DFT results

Compound  Case  Method  Remark  ⁹¹Zr quadrupole coupling constant CQ [MHz]
monoclinic zirconia  substitutional Ru on the Zr site (Ru_Zr), charge +1, spin 3/2, about C1 symmetry, nucleus: Zr with 7 O at 2.04 to 2.25 Å, 3.2 Å from the atom with the most spin  PBEsol on HSE06 geometries  not checked against measurements; the sign means little, as η is near 1  -19.0